Computed values

Compound	Space group	Case	Theory	Remark	Result
perovskite-type SrTiO$_3$ in which zirconium replaces 4 of the titanium atoms in 8 formula units	-	disorder modeled by one SQS, zero external stress, Cc space group, a ≤ b ≤ c in pseudocubic notation	DFT (LDA)	not checked against measurements	lattice constant a 3.939 Å; lattice constant b 3.972 Å; lattice constant c 3.972 Å; volume per formula unit 62.16 Å³; mean bond angle at the anions that join octahedra 161.6 degrees; largest deviation of a cell angle from 90° 0.2 degrees
SiFCH3 adsorbed on Si/Ti-terminated Ti5Si3(0001)	-	-	RPBE//rev-vdW-DF2	the same calculation in rev-vdW-DF2 missed its lab check; its magnetic state may differ from rev-vdW-DF2's; the program warned about an electronic state	formation energy (against CH4(g), SiH4(g), HF(g) and H2(g)) -1.30 eV
the aqueous cleavage of the Zr-N bond of Zr(OH)3-NH2 (a cluster model of the oxidised surface of a nitride of Zr) by H3PO4	-	3 further explicit waters, etchant at 1 mol/L, a path on which the metal first binds the new group	LC-ωPBE-D3(BJ)/SMD//B3LYP-D4	this method missed its lab check; includes the metal's uptake of water; the metal may hold too few waters	Gibbs energy of the reactant complex relative to the separated reactants (25 °C) -125.3 kJ/mol; Gibbs energy of the first transition state relative to the separated reactants (Zr-O forms, 25 °C) -87.8 kJ/mol; Gibbs energy of the first intermediate relative to the separated reactants (with the bond whole and a new group other than water on the metal, 25 °C) -160.8 kJ/mol; Gibbs energy of the second transition state relative to the separated reactants (Zr-O forms, 25 °C) -118.1 kJ/mol; Gibbs energy of the second intermediate relative to the separated reactants (with the bond whole and a new group other than water on the metal, 25 °C) -160.5 kJ/mol; Gibbs energy of the third transition state relative to the separated reactants (Zr-N breaks and H transfer, 25 °C) -112.9 kJ/mol
amorphous In-Ga oxide (In:Ga = 1:5)	-	O atom (neighbours Ga at 1.87 Å (which has 4 O), Ga at 1.87 Å (5 O), Ga at 1.99 Å (4 O); 2.54 Å from the defect) at interstitial H (charge -1; as H on metal; nearest metals Ga at 1.6 Å, In at 2.5 Å, Ga at 3.0 Å, Ga at 3.2 Å and Ga at 3.5 Å)	LAK ΔSCF on r2SCAN geometries	not checked against measurements; a learned potential made the glass; usually not the lowest form at this charge; without the cell's charged background, about 0.2 eV higher per unit of positive charge	core-level O 1s binding-energy shift (relative to its element's mean in the defect-free film) -0.53 eV
a-SiO$_2$ with a surface OH coverage of 4.1 per nm²	-	reaction [C2H3O2]* + Ti(NMe2)4 → NMe2* + [C2H3O2]Ti(NMe2)3 (Ti(NMe2)4 = tetrakis(dimethylamido)titanium) at a full inhibitor layer of acetic acid (bound by AcOH + OH* → C2H3O2* + H2O; 3.4 per nm²), 1.45 nm² surface unit cell	optB88-vdW//r2SCAN+rVV10	not checked against measurements; from a constrained structure, not a true saddle; one patch of a glass that a learned potential made; the slab has a lower form	transition-state energy (relative to the separated reactants) -0.25 eV; activation barrier (from the adsorbed state) 0.73 eV
Si substituted at the W position in non-crystalline W$_2$C	-	averaged over the different sites	DFT-r2SCAN	not checked against measurements; a learned potential made the glass	substitution energy (against bulk Si and bulk W) 0.58 eV
wurtzite-type GaN with gadolinium substituted on 8.33% of the cation sites	-	(0001) layer biaxially strained by +2%, one Ga$_{44}$Gd$_4$N$_{48}$ quasirandom cell, no configurational averaging	DFT-r2SCAN	not checked against measurements	longitudinal sound speed along c at open circuit 7.18 km/s
aqueous [Ni(C2H3N3)2(H2O)4]²⁺	-	octahedral, triplet, ligand bound by 2 ring N, protonated at ring N ×2; ligand, in any protonation state: 1,2,4-triazole	B3LYP-D4/C-PCM with no outer waters	-	O-H bond length of the most positive H 0.971 Å; zero-point energy 586.5 kJ/mol; coordination number of Ni 6
bare Cu(111) surface	-	HfCl4 adsorbed on a full inhibitor layer of 1,2,4-triazole (bound by triazole → C2H2N3* + ½ H2; 5.4 per nm²), 1.48 nm² surface unit cell	rev-vdW-DF2//r2SCAN+rVV10	not checked against measurements	molecular adsorption energy (negative if bound) -1.48 eV
reaction cyclo[CH(Si)CHCHCHCH]* → (Cp)* + Si* on Si-terminated NiSi2(111)	-	-	RPBE//rev-vdW-DF2	-	activation barrier from the adsorbed reactant 0.70 eV
Hf(NEtMe)4 adsorbed on hydroxylated monoclinic ZrO2(-111), with 4.5 bridging OH per nm²	-	molecularly adsorbed at 0.75 per nm²	r2SCAN+rVV10	not checked against measurements; at best metastable, as a reacted form is lower in r2SCAN+rVV10; a bond of the surface opens	adsorption energy (negative if bound) -2.14 eV
zinc-blende gallium phosphide	-	H incorporated on the P sublattice, defect charge +2, H relaxes away from the ideal site	DFT-HSE06	rough, as an atom is too loosely held to be harmonic	on-site force constant of H (softest direction) 1.1 eV/Å²; on-site force constant of H (intermediate direction) 1.1 eV/Å²; on-site force constant of H (stiffest direction) 8.9 eV/Å²
InGaZnO$_4$ in the amorphous phase	-	O atom (bonded to 3 In and 1 Ga at 1.90 to 2.56 Å), quenched sample no. 5, free of defects	r2SCAN with semicore states	such values missed their lab check; a learned potential made the glass	quadrupole coupling C_Q of ¹⁷O -2.16 MHz
anatase TiO2	I41/amd	Y on Ti's site, charge +1, spin 1, about D2d symmetry, nucleus: Y with 6 O at 2.14 to 2.33 Å, part of the defect, 2.33 Å from the atom with the most spin	r2SCAN on HSE06 geometries	a lower, rearranged state exists; the isotropic part lacks core polarization	isotropic ⁸⁹Y hyperfine coupling a 5.24 MHz; axial ⁸⁹Y hyperfine coupling b (A∥ = a + 2b) 0.36 MHz
nitrogen incorporated in place of oxygen in an amorphous oxide of In, Ga and Zn in the atomic ratio 10:1:1	-	O site with Ga–O = 1.84 Å and In–O = 2.04, 2.14 Å before defect formation	DFT-HSE06	a learned potential made the glass; not checked against measurements, and a related check on crystals missed; the RPA puts such levels lower in energy; one site in one model	transition level below conduction band (+1/-1) 0.60 eV
conversion of surface-bound SiCl$_2$N(C(CH$_3$)(NCH(CH$_3$)$_2$))(CH(CH$_3$)$_2$) to surface-bound SiClN(C(CH$_3$)(NCH(CH$_3$)$_2$))(CH(CH$_3$)$_2$) plus one chlorine adatom on the cobalt/silicon-terminated (100) face of CoSi	-	-	harmonic transition-state theory on rev-vdW-DF2	this method missed its lab check on barriers	log10 of the forward rate constant in s⁻¹ (200 °C) 7.7; log10 of the forward rate constant in s⁻¹ (300 °C) 8.6; log10 of the forward rate constant in s⁻¹ (400 °C) 9.2; log10 of the backward rate constant in s⁻¹ (300 °C, per site at unit coverages) 8.7
Pt$_2$Si$_3$	No. 194	relaxed using the r2SCAN functional	PBEsol + Boltzmann transport with a constant mean free path	the same calculation in r2SCAN missed its lab check	apparent carrier density from the size of the mean Hall coefficient at 295 K 3.94 ×10²² cm⁻³; Hall mobility at 295 K per nm of mean free path 1.20 cm²/(V s)
reaction Zn(C2H5)* + H* → Zn* + C2H6* on Ru(0001) precovered with 11.8 O per nm²	-	1.02 nm² surface supercell	rev-vdW-DF2	this method missed its lab check on clean surfaces' barriers; the barrier may be too low, as DFT didn't follow the whole path; DFT didn't follow the whole path	activation barrier from the separately adsorbed reactants 1.43 eV; reverse activation barrier from the separately adsorbed products 1.26 eV
partially I-substituted Ge(111):H (one H per top Ge atom, 4.8 H nm⁻² exchanged for I)	-	removal of one surface atom as GeI2(g), surface unit cell of 1.25 nm²	HSE06//r2SCAN+rVV10	not checked against measurements; an upper bound	removal energy (at the easiest site found, with any ligands taken from the surface) 3.69 eV
2H-WS2	P63/mmc	Sc on W's site	r2SCAN+rVV10	-	Bader charge of the Sc atom (defect charge 0) 1.66 e; Bader charge of the Sc atom (defect charge -1) 1.64 e; Bader charge of the Sc atom (defect charge -2) 1.63 e; Bader charge of the Sc atom (defect charge -3) 1.61 e
clean (110) surface of RuAl	-	S atom (in C4H9S; bonded to C, and to 2 Ru of the surface) of reacted BuSH (split into C4H9S (on Ru) and H (on Ru)), adsorbed at a surface density of 1.00 × 10¹⁴ per cm²	RPBE ΔSCF on r2SCAN+rVV10 geometries	its lab check passed, but had no case like this; other products may be lower	core-level S 2p3/2 binding energy (from the Fermi level, calibrated to one measured line) 162.32 eV
AlN(0001), with NH2 on three in four of the top Al atoms and NH3 on the rest	-	reaction Ru(cymene)(chd) → Ru(cymene)* + chd (Ru(cymene)(chd) = (1,3-cyclohexadiene)(p-cymene)ruthenium), 1.00 nm² cell, gas at 10 Pa	transition-state theory on rev-vdW-DF2//r2SCAN+rVV10	this method missed its lab check on sticking probabilities; a lower path may exist; an upper limit; from a constrained structure, not a true saddle; the polar slab has an unscreened field; with estimated vibrations	log10 of the reaction probability per collision (250 °C) -25.8
O-vacancy defect in an a-Ga-Zn-O film composition of Ga:Zn = 1:5 (atomic)	-	structure 7, 150 atoms per cell, E$_F$ = E$_C$, μ = ½E(O$_2$)	HISS	a learned potential made the glass; not checked against measurements	formation energy at the most stable site (charge 0) 3.03 eV
Rh$_5$Ge$_3$	No. 55	r2SCAN-optimized geometry with lattice parameters c < a < b	DFT-PBEsol	-	ballistic conductance per area (across the (111) plane) 0.409 ×10¹⁵ S/m²